First-principles data

At the r²SCAN+rVV10 level, Tl2Si4O9 in P63/m, No. 176 shows a shear modulus G of 63 GPa and an E of 159 GPa.

According to r²SCAN, Rh2Ir2Cu in R-3m, No. 166 has a formation energy from the elements of 0.0 eV/atom.

At the r²SCAN level, Rb2ZnMn2Se4 in Ibam shows a magnetic moment of 0.0 μB/atom.

At the r²SCAN level, CoNi2OsIr2Pt4 in P4/mmm, No. 123 shows an average volume per atom of 14 Å³/atom.

According to r²SCAN, Sc2PbC in P63/mmc has an average volume per atom of 19 Å³/atom.

At the r²SCAN level, BaAgO2 in Pnma, No. 62 shows a shear modulus G of 34 GPa and an E of 88 GPa.

At the r²SCAN level, a He interstitial (He(i)) in Th7Co4Ge2Si7 in Pm, No. 6 shows a He binding energy (one added atom) of -0.87 eV, a ΔV_rel(He_i) of 3.1 Å^3 and a total magnetic moment of the cell with one extra He atom relative to the pristine cell of 0.03 Bohr magnetons.

At the r²SCAN level, an antiperovskite PtCu3N(110) slab shows a γ_surf of 1.7 J m-2.

At the r²SCAN+rVV10 level, Ta4MoS10 in Cm, No. 8 shows an E_exfol of 22.9 meV/Å^2 and an exfoliation energy excluding the vdW contribution of 4.6 meV/Å^2.

At the r²SCAN level, a NiPd2(0001) slab in P-3m1, No. 164 shows an electron work function of 4.6 eV.

According to r²SCAN, Lu6Fe4Pd5 in Cmmm, No. 65 (remark: the magnetic order is undecided) has a maximum local moment m_max of 2.85 Bohr magnetons, a saturation magnetization of 0.00 T, a magnitude of the spin polarisation of the Fermi-level density of states of 0.00 % and a ferromagnetic stabilization energy relative to the lowest competing magnetic order of 0.0 meV per magnetic atom.

At the r²SCAN level, Sr2PbO4 in Pbam, No. 55 shows a shear modulus G of 50 GPa and an E of 128 GPa.

According to r²SCAN, a ZrPd6Sn(331) slab in Fm-3m, No. 225 has a γ_surf of 1.7 J m-2.

At the r²SCAN level, Ba2TiO3(TeO3) in R3 shows a calculated energy gap of 2.7 eV.

At the r²SCAN+rVV10 level, MgSnO2(OH)2 in Pm, No. 6 shows an average volume per atom of 10 Å³/atom.

At the r²SCAN level, a Mn2Fe7Si3(100) slab in P-1, No. 2 shows an electron work function of 4.2 eV.

At the optB86b-vdW level, InSiS3 in P-31m shows a magnetic moment of 0.0 μB/atom.

According to r²SCAN, a MgCu2Be3(0001) slab in P6/mmm, No. 191 has a γ_surf of 2.0 J m-2.

At the r²SCAN level, Heusler Pd2TiIn shows an incompressibility of 158 GPa.

According to r²SCAN+rVV10, SnV2I6 in P-31m, No. 162 has a magnetic moment of 0.0 μB/atom.

According to r²SCAN, a ZrNiSn(30-32) slab in P-62m, No. 189 (without spin polarization) has an electron work function of 4.0 eV.

According to r²SCAN, Ca2As2O5 in Pnma has a formation energy from the elements of -2.4 eV/atom.

According to r²SCAN+rVV10, Mg2ZnBeTe4 in Pc, No. 7 has a shear modulus G of 20 GPa and an E of 51 GPa.

According to r²SCAN, LuHf2ZrN5 in Cmcm, No. 63 has an incompressibility of 221 GPa.